Simulation summary

B2GP-PLYP-D3(BJ)//ωB97X-D3(BJ) run on gas-phase dissociative electron attachment e⁻ + RhMeCl2 → RhCl2 + CH3⁻ (remark: not checked against measurements; a ground state's spin is unsure) finished: E_th (thermochemical, 0 K) = 2.07 eV
r2SCAN+rVV10//rev-vdW-DF2 run on Ti(cyclo[CCHCHCHCH])Cl3* dissociation to TiCl3* + cyclo[CCHCHCHCH]* over the N/Ti-terminated (100) facet of TiN (remark: this method puts whole depositions too far uphill) finished: reaction energy relative to isolated adsorbed species, without coadsorbate interactions = 1.60 eV